First-principles data

LDA predicts that Ba2RuNbO6 (barium ruthenium niobium oxide) in #123 (+3% biaxial strain parallel to (110), zero out-of-plane strain) has an electronic DOS in a window of about ±0.2 eV centered on the Fermi energy of 0.390 states/eV per atom, a spin polarisation of the electronic states near the Fermi level of -7.91 %, a maximum spin magnetic moment on a single atom of 0.599 μB, an energy difference ΔE with respect to the unstrained lattice of 29.39 meV atom⁻¹ and a mean biaxial stress (tension positive) of 11.84 GPa.

revPBE gives GdNi3B (gadolinium nickel boride) in #221 an electronic DOS in a window of about ±0.2 eV centered on the Fermi energy of 0.942 states/eV per atom, a spin polarisation of the electronic states near the Fermi level of -8.87 % and a maximum spin magnetic moment on a single atom of 7.031 μB.

PBE predicts that RuNi intermetallic in #156 has an electronic DOS in a window of about ±0.2 eV centered on the Fermi energy of 1.364 states/eV per atom, a polarization-averaged intraband plasma energy of 5.450 eV, an unscreened plasma energy in the basal plane of 5.882 eV, a Drude plasma energy ħω_p along the c axis of 4.462 eV, a ρ × λ (directional average) of 6.085 10⁻¹⁶ Ω m² and an in-plane ρλ product of 5.356 10⁻¹⁶ Ω m².

PBEsol predicts that SrSc2PbO6 (strontium scandium lead oxide) in #123 (P = 3 GPa) has an electronic DOS in a window of about ±0.2 eV centered on the Fermi energy of 0.971 states/eV per atom.

PBE gives a sheet of MgC12 an electronic DOS in a window of about ±0.2 eV centered on the Fermi energy of 0.069 states/eV per atom.

r²SCAN gives ordered Hf1.5Zr1.5CN in #6 an electronic DOS in a window of about ±0.2 eV centered on the Fermi energy of 0.532 states/eV per atom.

revPBE predicts that a sheet of NbMoSe4 (+1.5% biaxial strain in its plane) has an electronic DOS in a window of about ±0.2 eV centered on the Fermi energy of 0.582 states/eV per atom.

WC predicts that CoAuSn8 intermetallic in #21 (in the PdAuSn8 lattice) has an electronic DOS in a window of about ±0.2 eV centered on the Fermi energy of 0.421 states/eV per atom.

TPSS gives RhCuAl4 intermetallic in #123 (P = 2.5 GPa) an electronic DOS in a window of about ±0.2 eV centered on the Fermi energy of 0.459 states/eV per atom.

PBEsol+SOC predicts that a 2D form of TaMo3S8 (tantalum molybdenum sulfide) has an electronic DOS in a window of about ±0.2 eV centered on the Fermi energy of 0.287 states/eV per atom.

PBE gives a 2D form of ordered Ta0.5Nb0.5S2 an electronic DOS in a window of about ±0.2 eV centered on the Fermi energy of 0.756 states/eV per atom.

PBEsol gives Mn6MgInC2 in Fm-3m (spins ferromagnetic) an electronic DOS in a window of about ±0.2 eV centered on the Fermi energy of 0.967 states/eV per atom, a spin polarisation of the electronic states near the Fermi level of -40.79 % and a maximum spin magnetic moment on a single atom of 1.618 μB.

r²SCAN gives IrNi3Si4 (iridium nickel silicide) in #6 (biaxially strained by +0.75% in the (010) plane) an electronic DOS in a window of about ±0.2 eV centered on the Fermi energy of 0.252 states/eV per atom, an energy difference ΔE with respect to the unstrained lattice of 0.721 meV atom⁻¹ and a mean biaxial stress (tension positive) of 1.091 GPa.

r²SCAN predicts that ordered TiSi0.5Ge0.5 in #12 (+1.8% shear, axes [001] and [010]) has an electronic DOS in a window of about ±0.2 eV centered on the Fermi energy of 0.534 states/eV per atom, an average band velocity magnitude at EF of 3.794 10⁵ m/s, an energy difference ΔE with respect to the unstrained lattice of 0.842 meV atom⁻¹ and a shear stress component of 0.984 GPa.

LDA predicts that ordered Zr0.5Ti0.5Si in #31 (biaxially strained by -0.5% in the (001) plane) has an electronic DOS in a window of about ±0.2 eV centered on the Fermi energy of 0.296 states/eV per atom.

PW91 gives Ti2TaVC4 (titanium tantalum vanadium carbide) in #12 (biaxially strained by -1.5% in the (001) plane) an electronic DOS in a window of about ±0.2 eV centered on the Fermi energy of 0.361 states/eV per atom.

PBEsol predicts that PbFeO2 (lead iron oxide) in #123 has an electronic DOS in a window of about ±0.2 eV centered on the Fermi energy of 0.547 states/eV per atom, an average band velocity magnitude at EF of 3.177 10⁵ m/s, a spin polarisation of the electronic states near the Fermi level of -71.60 % and a maximum spin magnetic moment on a single atom of 2.829 μB.

AM05 gives C1 Hf1 N1 Ti1 in #160 (uniaxial strain ∥ [0001]: +1.5%) an electronic DOS in a window of about ±0.2 eV centered on the Fermi energy of 0.303 states/eV per atom and an average band velocity magnitude at EF of 6.631 10⁵ m/s.

PBEsol predicts that PbGeCSi in R3m (at 8 GPa) has an electronic DOS in a window of about ±0.2 eV centered on the Fermi energy of 0.332 states/eV per atom and an average band velocity magnitude at EF of 10.09 10⁵ m/s.

revPBE predicts that rock-salt TiN in Fm-3m has an electronic DOS in a window of about ±0.2 eV centered on the Fermi energy of 0.424 states/eV per atom and an average band velocity magnitude at EF of 7.031 10⁵ m/s.

PBE gives eta-AuSn4 in Ccce (on the lattice of PtSn4) (remark: doubtful) an electronic DOS in a window of about ±0.2 eV centered on the Fermi energy of 0.442 states/eV per atom.

LDA predicts that ZrWN (zirconium tungsten nitride) in #8 has an electronic DOS in a window of about ±0.2 eV centered on the Fermi energy of 0.342 states/eV per atom.

r²SCAN gives Co1 Ge1 Ir1 Si1 in #4 (remark: doubtful: the average over energy may be far from the value at the Fermi level itself, and can even change the other way) an electronic DOS in a window of about ±0.2 eV centered on the Fermi energy of 0.311 states/eV per atom.

LDA gives fluorite-type AuIn2 an electronic DOS in a window of about ±0.2 eV centered on the Fermi energy of 0.335 states/eV per atom and an average band velocity magnitude at EF of 11.79 10⁵ m/s.

PBE gives B1 C2 Sc2 in #139 an electronic DOS in a window of about ±0.2 eV centered on the Fermi energy of 0.383 states/eV per atom.

PBEsol predicts that Co5Pt2Cu intermetallic in #156 (biaxially strained by +0.5% in the (0001) plane) has an electronic DOS in a window of about ±0.2 eV centered on the Fermi energy of 0.895 states/eV per atom, a spin polarisation of the electronic states near the Fermi level of -61.58 %, a maximum spin magnetic moment on a single atom of 1.856 μB and a mean biaxial stress (tension positive) of 2.367 GPa.

PBE+D3 predicts that NaPb intermetallic in #123 has an electronic DOS in a window of about ±0.2 eV centered on the Fermi energy of 0.460 states/eV per atom and an average band velocity magnitude at EF of 10.56 10⁵ m/s.

PBEsol gives TiNbO4 (titanium niobium oxide) in #119 an electronic DOS in a window of about ±0.2 eV centered on the Fermi energy of 0.601 states/eV per atom, a spin polarisation of the electronic states near the Fermi level of 69.83 % and a maximum spin magnetic moment on a single atom of 0.456 μB.

PBEsol predicts that Sr2NbTiO6 (strontium niobium titanium oxide) in #123 (biaxially strained by +1.5% in the (110) plane) (remark: doubtful: the k-mesh, or the interpolation on it, may be too coarse) has an electronic DOS in a window of about ±0.2 eV centered on the Fermi energy of 0.195 states/eV per atom.

rSCAN predicts that Ru in #225 has an electronic DOS in a window of about ±0.2 eV centered on the Fermi energy of 1.049 states/eV per atom and an average band velocity magnitude at EF of 7.057 10⁵ m/s.

LDA gives ReFe3N in Pm-3m an electronic DOS in a window of about ±0.2 eV centered on the Fermi energy of 1.574 states/eV per atom, a spin polarisation of the electronic states near the Fermi level of 42.59 % and a maximum spin magnetic moment on a single atom of 0.947 μB.

PBEsol predicts that ordered BaCuP0.5Sb0.5 in #187 (+3% biaxial strain parallel to (0001), zero out-of-plane strain) (remark: doubtful) has an electronic DOS in a window of about ±0.2 eV centered on the Fermi energy of 0.180 states/eV per atom.